Within r²SCAN, GeMgNi in Pnma is found to have a temperature coefficient of resistivity at 300 K of 0.36 % per K, an electrical resistivity at 77 K of 2.9 micro-ohm cm, a lowest 8 nm nanowire resistivity among the three axes at 300 K of 24 micro-ohm cm, a current-weighted MFP at 300 K of 9.4 nm, a Drude momentum relaxation time at 300 K of 13 fs and an electronic thermal conductivity from the Wiedemann–Franz law at 300 K of 41 W m-1 K-1.

Within r²SCAN, C4NbTi4 in I4/m is found to have a temperature coefficient of resistivity at 300 K of 0.47 % per K, an electrical resistivity at 77 K of 2.8 micro-ohm cm, a lowest 8 nm nanowire resistivity among the three axes at 300 K of 43 micro-ohm cm, a current-weighted MFP at 300 K of 5.0 nm, a Drude momentum relaxation time at 300 K of 11 fs and an electronic thermal conductivity from the Wiedemann–Franz law at 300 K of 23 W m-1 K-1.

Within PBEsol + spin-orbit coupling, CdLi2Sn in Fm-3m is found to have a temperature coefficient of resistivity at 300 K of 0.35 % per K, an electrical resistivity at 77 K of 4.3 micro-ohm cm, a lowest 8 nm nanowire resistivity among the three axes at 300 K of 30 micro-ohm cm, a current-weighted MFP at 300 K of 6.7 nm, a Drude momentum relaxation time at 300 K of 5.9 fs and an electronic thermal conductivity from the Wiedemann–Franz law at 300 K of 37 W m-1 K-1.

MgPdPt4Sb in P4/mmm was studied in PBEsol + spin-orbit coupling, where its temperature coefficient of resistivity at 300 K equals 0.35 % per K, its electrical resistivity at 77 K equals 2.8 micro-ohm cm, its lowest 8 nm nanowire resistivity among the three axes at 300 K equals 28 micro-ohm cm, its current-weighted MFP at 300 K equals 13 nm, its Drude momentum relaxation time at 300 K equals 19 fs and its electronic thermal conductivity from the Wiedemann–Franz law at 300 K equals 51 W m-1 K-1.